{"formula": "Sn3Ge2C", "sg": "#44", "xc": "revTPSS", "mean density of states in a window of roughly ±0.2 eV centred on EF [states/eV per atom]": 0.112}
{"formula": "WMoP2As2", "sg": "#8", "case": "+2% axial strain along [001] at fixed cross-section", "xc": "vdW-DF-cx", "mean density of states in a window of roughly ±0.2 eV centred on EF [states/eV per atom]": 0.207, "strain energy [meV per atom]": 5.384, "longitudinal stress in uniaxial tension (+) or compression (−) [GPa]": 5.130}
{"formula": "PtNiGeSi", "sg": "#11", "case": "uniaxial strain ∥ [100]: +2%", "xc": "PBEsol", "mean density of states in a window of roughly ±0.2 eV centred on EF [states/eV per atom]": 0.363}
{"formula": "SnReSe4", "sg": "#156", "xc": "rev-vdW-DF2", "mean density of states in a window of roughly ±0.2 eV centred on EF [states/eV per atom]": 0.501, "spin polarization near the Fermi level [%]": 53.59, "maximum local spin moment [μB]": 0.850}
{"formula": "TaWS4", "sg": "#187", "case": "-1% biaxial strain parallel to (0001)", "xc": "PBE", "mean density of states in a window of roughly ±0.2 eV centred on EF [states/eV per atom]": 0.384}
{"formula": "SnMoSe4", "case": "freestanding sheet, +2.4% in-plane uniaxial strain perpendicular to the shortest lattice vector", "xc": "r2SCAN", "mean density of states in a window of roughly ±0.2 eV centred on EF [states/eV per atom]": 0.306, "σ2D (uniaxial, tensile positive) [N/m]": 1.465}
{"formula": "Zr4CoAg", "sg": "#97", "xc": "PBEsol", "mean density of states in a window of roughly ±0.2 eV centred on EF [states/eV per atom]": 1.241}
{"formula": "β′-CdAg", "case": "in the MgAg lattice", "xc": "vdW-DF-C09", "mean density of states in a window of roughly ±0.2 eV centred on EF [states/eV per atom]": 0.242, "average Fermi velocity [10⁵ m/s]": 14.92, "GH [GPa]": 29.35, "modulus of elasticity (Hill average) [GPa]": 81.12, "C11 [GPa]": 121.8, "C12 [GPa]": 111.0}
{"formula": "CoAg3Cu2", "sg": "#99", "case": "P = 1.5 GPa", "xc": "PBE", "mean density of states in a window of roughly ±0.2 eV centred on EF [states/eV per atom]": 0.729, "spin polarization near the Fermi level [%]": -58.09, "maximum local spin moment [μB]": 1.641}
{"formula": "GaSnB2", "sg": "R-3m", "case": "at 7.5 GPa", "xc": "r²SCAN+D3(BJ)-ATM", "mean density of states in a window of roughly ±0.2 eV centred on EF [states/eV per atom]": 0.342, "average Fermi velocity [10⁵ m/s]": 12.62}
{"formula": "AlB2-type ThAl2", "case": "+2.4% axial strain along [0001] at fixed cross-section", "xc": "LDA+SOC", "mean density of states in a window of roughly ±0.2 eV centred on EF [states/eV per atom]": 0.203, "average Fermi velocity [10⁵ m/s]": 3.812}
{"formula": "MnAl", "sg": "#123", "xc": "revTPSS", "mean density of states in a window of roughly ±0.2 eV centred on EF [states/eV per atom]": 0.509, "average Fermi velocity [10⁵ m/s]": 4.830, "spin polarization near the Fermi level [%]": -40.59, "maximum local spin moment [μB]": 2.323, "experiment": "MnAl (τ, P4/mmm): ordered moment 1.94 μB (for Mn)"}